First-principles data

- Cl5Cs2Tl [I4mm], (100) surface, 15.4 Å thick film: PET-OMAD-S+D3(BJ) (machine-learned potential) surface energy γ 0.21 J/m^2
- MoTe8TiW2 [Pmm2], neutral missing W atom (VW) (site 1 of 2), supercell size: 24 atoms: DFT (r2SCAN) electronic density of states near the Fermi level (within about 0.4 eV) 0.620 states/eV per atom
- Cu3Rh [I4/mmm], (100) surface, 5.5 Å thick film: vdW-DF3-opt1 electronic density of states near the Fermi level (within about 0.2 eV) 1.116 states/eV per atom
- Fr2GeP2 [Ibam]: EV93 orientationally averaged electronic relative permittivity εr,∞ 5.363, n∞ (orientational average) 2.316
- Heusler FeCo2Ge [Fm-3m]: r2SCAN+rVV10 electronic density of states near the Fermi level (within about 0.4 eV) 0.251 states/eV per atom, spin polarisation near the Fermi level 18.43 %, largest local spin magnetic moment μ_spin 3.138 μB
- BaHfP2 [C2/m]: hybrid DFT (HSE06) volume per atom 24.5 Å³/atom
- MnO4Pd [C2/m]: hybrid DFT (HSE06) (remark: not the ground state) conduction-band effective mass 0.87 m₀
- Al2BaZn [R-3m], (11-20) surface, 8.6 Å thick film: AM05 (remark: doubtful: it includes the strain energy of another functional's geometry) surface energy γ 0.81 J/m^2
- B2MnRh5Sc2 [P4/mbm], Mn-site vanadium, on 1 of 4 sublattice sites: DFT (PBEsol) (remark: not the ground state) electronic density of states near the Fermi level (within about 0.4 eV) 0.416 states/eV per atom, spin polarisation near the Fermi level 25.04 %, net magnetic moment of the simulation cell (spin only) 12.43 μB, largest local spin magnetic moment μ_spin 3.672 μB
- ordered Mg0.875Zn0.125 [P-6m2], neutral Zn on the Mg site (ZnMg) (site 1 of 3), Zn-rich environment, 48 atoms per supercell: DFT (PBEsol) E_form 0.07 eV
- D019 GaMn3 [P63/mmc], Ga-site vanadium, on 1 of 6 sublattice sites: PBEsol+DMFT (remark: not the ground state) highest long-lived on-site d-electron moment in the paramagnetic (PM) phase 3.339 μB, instantaneous d-shell moment (maximum over sites) 3.543 μB
- Al2CuMgPd2Y3 [Amm2]: DFT (PBEsol) ΔEf -0.67 eV/atom
- Al4AuCaGe2 [R-3m], Al-site In (InAl) (next to 1 Au and 3 Ge), on 1 of 16 sublattice sites: DFT (r2SCAN) energy of substitution 0.42 eV
- HgSe2TeZn2 [P3m1]: HISS calculated lowest direct band-gap energy E_dir 1.217 eV, hole effective mass mh* harmonically averaged over directions 0.220 m₀
- CaMg8Rh4 [C2/m]: optB88-vdW electronic density of states near the Fermi level (within about 0.4 eV) 0.603 states/eV per atom
- Ba2CoN2 [C2/m], (010) surface, 5.6 Å thick film: DFT (PBEsol) magnetization M 0.31 Bohr magnetons per atom
- Fr2Se2Zn [Ibam], Zn-site Al (AlZn), on 1 of 6 sublattice sites: DFT (r2SCAN) energy of substitution 0.86 eV
- CoMn5 [Cmmm], (100) surface, 3.5 Å thick film: PBEsol+DMFT highest long-lived on-site d-electron moment in the paramagnetic (PM) phase 3.826 μB, instantaneous d-shell moment (maximum over sites) 3.917 μB
- MgNi8Zr3 [Cm], neutral Mg on the Zr site (MgZr) (next to 1 Mg, 12 Ni and 3 Zr), supercell size: 36 atoms: DFT (r2SCAN) electronic density of states near the Fermi level (within about 0.4 eV) 0.769 states/eV per atom
- HfTaSe [P4/nmm], W substituting for Ta, 1 in 8: r2SCAN+D3(BJ) electronic density of states near the Fermi level (within about 0.4 eV) 0.479 states/eV per atom
- ordered Ga0.25Al0.75P0.75As0.25 [Cm], Ga-site Si (SiGa), on 1 of 4 sublattice sites: DFT (PBEsol) (remark: doubtful: it relaxed to a cell whose proportions differ from the given one's by over 8%) calculated widest gap in the density of states around EF 1.280 eV, calculated gap between the highest occupied and lowest unoccupied levels 0.000 eV
- O5Sc2Sr3Te [P4/mmm]: MACE-MPA-0 (machine-learned potential) G_VRH 45.09 GPa, E_Hill 114.6 GPa, C11 157.6 GPa, C12 88.70 GPa, C13 42.64 GPa, C33 113.7 GPa
- Fe3Ni2Pt4 [C2/m], (100) surface, 3.9 Å thick film: DFT (r2SCAN) surface energy γ 2.06 J/m^2
- AuBa2GeIr [P4/nmm], (110) surface, 8.7 Å thick film: hybrid DFT (HSE06) work function φ 2.56 eV
- PbSnTe2 [Pmma], neutral Sn on the Pb site (SnPb), supercell size: 32 atoms: DFT (PBEsol) electronic density of states near the Fermi level (within about 0.4 eV) 0.206 states/eV per atom
- CaLa2Cu4Si4 [Immm], neutral La vacancy, 33-atom cell: hybrid DFT (HSE06) electronic density of states near the Fermi level (within about 0.4 eV) 0.357 states/eV per atom
- Ag2CuPS4 [I-4], (100) surface, 11.1 Å thick film: PET-OMAD-S+D3(BJ) (machine-learned potential) surface energy γ 0.79 J/m^2
- BaOsF6 [R-3], (11-20) surface, 7.5 Å film: r2SCAN+D3(BJ)-ATM electron affinity χ 4.80 eV
- AsCeORu [P4/nmm], (100) surface, 4.1 Å thick film: MACE-MPA-0 (machine-learned potential) surface energy γ 1.12 J/m^2
- O2Si [I-42d], Si-site Fe (FeSi), 12.5% Fe-doped: DFT (PBEsol) net magnetic moment of the simulation cell (spin only) 4 μB, largest local spin magnetic moment μ_spin 2.872 μB
- Au4InSi [P-1], neutral Au vacancy (site 4 of 4), 36-atom cell: DFT (PBEsol) displacement d_max of the most displaced host atom 0.774 angstrom
- PdS6Ta2 [C2/m], S-site Te (TeS) (site 2 of 3), on 1 of 18 sublattice sites: HSE06+D3(BJ) electronic density of states near the Fermi level (within about 0.4 eV) 0.047 states/eV per atom